First-principles data

Compound, Symmetry, Case, Theory, Remark, Result
orthorhombic LaMnSi2, Cmcm, "neutral vacant Si site (3-fold site), 32-atom cell, chemical potentials of the pure elements", GGA-PBEsol, -, defect formation energy 1.3 eV
wurtzite AlP, P63mc, "(10-10) face, thickness t = 16.7 Å", HSE06@PBE, -, VBM depth below vacuum 6.2 eV
Cd2Hg2MgZn3Se8, Cm, -, r2SCAN meta-GGA, doubtful: it includes the strain energy of another functional's geometry, formation energy from the elements -0.7 eV per atom
orthorhombic GaAlNAs, P2221, -, DFT-LDA, doubtful, density of electronic states g(E) within roughly 0.4 eV on either side of the Fermi level 0.127 states/eV per atom
monoclinic TiNbGe2Si2, C2, "(100) face, thickness t = 8.5 Å", MACE-MPA-0 (machine-learned potential), -, E_surf 1.7 J/m^2
monoclinic TiSn2S4Se2, Cm, "atomically thin sheet, thickness 1 layer", PBE+D3(BJ), doubtful: the gap is so narrow that the bands may be inverted, conduction-band effective mass 0.79 mₑ
monoclinic SnSi3O8, P2, -, GGA-PBEsol, -, V/N 9 Å^3/atom
trigonal La5YO9, P3m1, "Zr substitutional on La (site 4 of 5), on 1 of 15 sublattice sites", GGA-PBE, "doubtful: the moment doesn't fit the electron count, so bands are partly filled on this k-mesh", theoretical largest spacing between adjacent energy levels near the Fermi level 3.474 eV; theoretical HOMO-LUMO gap 0.000 eV